Al₂Lu (Fd3̄m), point defect V_Al
functional: RPBE + dilute-defect thermodynamics with r2SCAN vibrations
remark: the same calculation in r2SCAN missed its lab check on diffusion in compounds
base-10 logarithm of the equilibrium number of defects per lattice site at 400 °C in the stoichiometric compound: -10.1
lg c_d at thermal equilibrium, 400 °C, +0.2 at.% Al off stoichiometry, c_d per lattice site: -12.5
lg c_d at thermal equilibrium, 400 °C, +0.2 at.% Lu off stoichiometry, c_d per lattice site: -7.8

Al2Y (Fd-3m), Cl on Y's site
functional: RPBE + defect scattering theory
remark: not checked against measurements
residual resistivity increase per at.% of defects, dilute limit: 42.9 μΩ cm per at.%

Si₃₆N₂₂C₂₈H₅₄ model of a-SiCN:H at 39 at% H, one He atom
functional: r2SCAN on r2SCAN+rVV10 geometries
remark: not checked against measurements; the glass is a bond-switching model
median percolation barrier for permeation through 5 glass cells, each measured from the free gas: 0.16 eV
energy barrier for diffusion along the easiest path through the glass (highest point minus lowest-energy site, median of 5 supercells): 0.15 eV

reactant complex of the gas-phase ligand exchange AlH(CH3)2 + AlH(CH3)2 → AlH2(CH3) + Al(CH3)3, singlet spin state
functional: ωB97M-V//ωB97X-D3(BJ)
remark: not checked against measurements
enthalpy change from the free reactants at 298 K: -139.2 kJ mol⁻¹

transition state of the gas-phase reaction CH3C(O)OH + SiF(OSiH3)3 → HF + Si(OSiH3)3(OC(O)(CH3)), singlet path; second reactant: a molecular model of a fluoride; surface modeled: silica
functional: ωB97X-D3(BJ)
H···O separation in the bond undergoing cleavage: 1.18 Å
Mayer bond order (MBO) of the H–O bond being broken: 0.54
Si···F separation in the bond undergoing cleavage: 2.01 Å
Mayer bond order (MBO) of the Si–F bond being broken: 0.50
forming H–F bond length: 1.15 Å
Mayer bond order between the bond-forming H and F atoms: 0.48

one H substituting for O in amorphous In-Ga-Zn oxide (In:Ga:Zn = 4:2:3), site mean
functional: HISS + transition-state theory with r2SCAN prefactors
remark: a learned potential made the glass; not checked against measurements; in r2SCAN it would probably ionise first at some sites
log10 hopping rate [s⁻¹], metal-bound H to OH, lowest-E_a hop, charge state +1, 100 °C: -5.0
log10 hopping rate [s⁻¹], metal-bound H to OH, lowest-E_a hop, charge state +1, 250 °C: 0.2
log10 hopping rate [s⁻¹], metal-bound H to OH, lowest-E_a hop, charge state +1, 400 °C: 3.2

the reaction H2O* + I* → HI* + OH* on Si-terminated IrSi(011) (axes b < a < c)
functional: optB88-vdW//rev-vdW-DF2
remark: the same calculation in rev-vdW-DF2 missed its lab check; a lower minimum lies just before the saddle; probably too high; no saddle, and the path may rise further
E_a along the proposed path (from separately adsorbed reactants): 0.43 eV

zinc-blende ZnSe (F-43m), interstitial Ta
functional: r2SCAN with HSE06 band edges
remark: a lower state may be missing; spin-orbit coupling matters here, and is left out; less sure for a partly filled d or f shell; an unsure finite-size correction; the host's gap may be too narrow
(2+/3+) charge transition level above the VBM: 0.41 eV
(2+/3+) charge transition level below the CBM: 2.01 eV

an adatom of Ti on free-standing monolayer 1T-ZrSe2
functional: r2SCAN+rVV10
remark: such values missed their lab check
(-/0) charge transition level above the VBM: 0.89 eV
(-/0) charge transition level below the CBM: -0.04 eV
(0/-1) transition level referenced to vacuum: -5.10 eV
(2-/-) charge transition level above the VBM: 1.15 eV
(2-/-) charge transition level below the CBM: -0.31 eV
(-1/-2) transition level referenced to vacuum: -4.84 eV

Si-H scission by NH₃ (aq., Si(SiH₃)₃-H cluster for Si), with 3 extra water molecules treated explicitly, 1 mol L⁻¹ etchant, direct pathway involving no adduct
functional: PBE0-D3(BJ)/SMD//B3LYP-D4
remark: this method missed its lab check
ΔG‡ at 25 °C (maximum rise in G from the reactants or any prior minimum): 153.8 kJ mol⁻¹
log₁₀(k_TST/s⁻¹) per bond (25 °C, [etchant] = 1 M): -14.2

second transition state in the aqueous cleavage of the Si-O bond of Si(NH2)3-OSiH3 (a cluster model of silicon oxynitride) by water, 3 further explicit waters, in pure water, associative path; at this point: 2 H transfers
functional: B3LYP-D4/C-PCM
interatomic distance r(Si-O) for the bond to the departing group: 1.719 Å
imaginary frequency magnitude: 656 cm^-1

CNH(ads) on Mo₃Si(110) with Si termination
functional: r2SCAN+rVV10//rev-vdW-DF2
remark: the same calculation in rev-vdW-DF2 missed its lab check
energy of formation from CH₄(g), NH₃(g) and H₂(g): 2.41 eV

electron-attachment-induced cleavage of vapor-phase C₂F₃Cl into neutral CF₂CCl and the atomic fluorine anion, parent molecule: chlorotrifluoroethylene
functional: r2SCAN-D4//ωB97X-D3(BJ)
remark: not checked against measurements
E_th (thermochemical, 0 K): 1.62 eV

gas-phase reaction B(CF3)Cl2 → B(CF3)Cl + Cl
functional: PBE0-D3(BJ)
remark: not checked against measurements
BDE_298: 503.8 kJ mol⁻¹
ΔS of reaction at T = 298 K and p = 1 bar: 142 J/(mol K)

unmodified copper (111), ordered monolayer of the carboxylic acid C13H26O2 (R-COOH → RCOO* + ½ H2, R = dodecyl), 3.64 molecules/nm², 1 per cell
functional: rev-vdW-DF2
number of tail bonds in the gauche conformation: 0 per cell
average number of bonds to the surface: 2 per molecule
mean bond length between adsorbate O and surface Cu: 2.00 Å

the reaction Al(iPr-amd)(CH3)2* → Al(CH3)2* + iPr-amd* on Al-terminated θ-CuAl2(001), iPr-amd: N,N'-diisopropylacetamidinate
functional: RPBE//rev-vdW-DF2
remark: this method puts whole depositions too far uphill
ΔE_rxn (species adsorbed separately): -0.82 eV